{"formula": "PtNiAl2", "sg": "Pmn2_1", "xc": "PBE", "formation enthalpy [eV per atom]": -0.8}
{"formula": "Hf2TiNiSi4", "sg": "Pm", "xc": "PBEsol", "N(E) within ~0.4 eV of E_F [states/eV per atom]": 0.523, "mixing enthalpy with respect to Pm Ti3NiSi4 and Pm Hf3NiSi4 [meV/atom]": 17.30}
{"formula": "NaLiNb2O6", "sg": "R3", "case": "neutral Li antisite on the Nb site (LiNb) (site 2 of 2), 40 atoms per supercell, pure elements as reference", "xc": "PBE", "defect formation enthalpy ΔH_f [eV]": 12.3}
{"formula": "ordered Si0.5Ge0.5O2", "sg": "P6_3", "xc": "PBE", "electron effective mass [m_e]": 0.55}
{"formula": "ordered In0.25Ga0.75S", "case": "free-standing 2D crystal", "xc": "SevenNet-0 (machine-learned potential)", "formation enthalpy [eV per atom]": -0.6}
{"formula": "β-InSe", "sg": "P6_3/mmc", "case": "free-standing 2D crystal, 1 monolayer", "xc": "PBE+D3(BJ)", "ionization energy [eV]": 6.0}
{"formula": "Mg", "sg": "R-3m", "case": "(0001) surface plane, 13.0 Å thick", "xc": "LDA", "remark": "doubtful", "N(E) within ~0.2 eV of E_F [states/eV per atom]": 0.436}
{"formula": "Zn3CdTe3Se", "sg": "R3m", "xc": "r2SCAN", "electron effective mass [m_e]": 0.11}
{"formula": "chalcopyrite CuGaSe2", "case": "(110) surface plane, 8.0 Å thick", "xc": "PBE", "electron affinity (EA) [eV]": 4.2, "measured": "CuGaSe2 (I-42d): electron affinity 4 eV"}
{"formula": "wurtzite ZnTe", "sg": "P6_3mc", "case": "(10-10) surface plane, 11.1 Å thick", "xc": "PBEsol", "surface energy per unit area [J m-2]": 0.3, "measured": "ZnTe (F-43m): surface energy 0.56 J/m² ((110) face, fracture energy, fracture experiments)"}
{"formula": "B2 AuMg", "sg": "Pm-3m", "case": "(110) surface, 13.8 Å film", "xc": "PBEsol", "avg. NN distance r_NN [angstrom]": 2.790, "film thickness t from the outermost nuclear positions [angstrom]": 11.63, "shortest interatomic distance [angstrom]": 2.737}
{"formula": "PdTeSe", "sg": "P3m1", "case": "(11-20) surface plane, 9.7 Å thick", "xc": "PBE", "WF [eV]": 4.5}
{"formula": "ordered SnS1.5Se0.5", "sg": "P2_1/m", "xc": "PBE+D3(BJ)", "formation enthalpy [eV per atom]": -0.5}
{"formula": "BaAl4", "sg": "I4/mmm", "case": "(100) surface, 13.7 Å film", "xc": "PBE", "WF [eV]": 3.4}
{"formula": "Cd3Hg3SeS2Te3", "sg": "Cm", "xc": "Stillinger-Weber (force field)", "Voigt–Reuss–Hill shear modulus [GPa]": 20.43, "isotropic Young's modulus in the Voigt–Reuss–Hill (VRH) scheme [GPa]": 53.91, "ω_max(Γ) of the simulation cell [cm^-1]": 325.4, "mixing enthalpy with respect to R3m CdHgSeTe and R3m CdHgSTe [meV/atom]": -0.756, "Hill-averaged Poisson ratio": 0.319, "longitudinal wave velocity of the polycrystalline aggregate [km/s]": 3.358}
{"formula": "MnNiGa", "sg": "P6_3/mmc", "case": "Cu-for-Mn substitution (CuMn), 1 in every 12 substituted", "xc": "LDA", "remark": "doubtful: it includes the strain energy of another functional's geometry", "ΔE_sub [eV]": 0.0}
{"formula": "ordered Ta0.2Nb0.8N", "sg": "Amm2", "xc": "PET-OMat-S (machine-learned potential)", "Voigt–Reuss–Hill shear modulus [GPa]": 213.5, "isotropic Young's modulus in the Voigt–Reuss–Hill (VRH) scheme [GPa]": 524.4, "Hill-averaged Poisson ratio": 0.228}
{"formula": "Cs4Te5Se", "sg": "Cm", "xc": "MACE-MPA-0 (machine-learned potential)", "remark": "doubtful: it relaxed to a cell whose proportions differ from the given one's by over 8%", "v_t (polycrystal) [km/s]": 1.084, "Debye temperature from elastic constants [K]": 98.55}
{"formula": "C49 TiSi2", "sg": "Cmcm", "case": "(001) surface plane, 3.6 Å thick", "xc": "PBE", "avg. NN distance r_NN [angstrom]": 2.452, "film thickness t from the outermost nuclear positions [angstrom]": 2.023, "shortest interatomic distance [angstrom]": 2.366}
{"formula": "NbNiAl2", "sg": "I-4m2", "xc": "PBE", "N(E) within ~0.2 eV of E_F [states/eV per atom]": 0.854, "mean Fermi speed [10⁵ m/s]": 2.924}
{"formula": "Ta", "sg": "Pm-3n", "case": "(001) surface, 8.5 Å film", "xc": "revPBE", "remark": "doubtful: it includes the strain energy of another functional's geometry", "surface energy per unit area [J m-2]": 2.6, "measured": "Ta (Im-3m): mean surface energy 2.5 J/m² (solid-vapor, at the melting point)"}
{"formula": "Na3HF2", "sg": "C2/m", "case": "(100) surface plane, 15.1 Å thick", "xc": "HSE06@PBE", "theoretical band-gap energy [eV]": 4.5}
{"formula": "Ag", "case": "(001) surface plane, 12.0 Å thick", "xc": "PBEsol", "N(E) within ~0.2 eV of E_F [states/eV per atom]": 0.254}
{"formula": "AlInN2", "sg": "R3m", "case": "(11-20) surface, 8.2 Å film", "xc": "HSE06@PBE", "electron affinity (EA) [eV]": 4.1}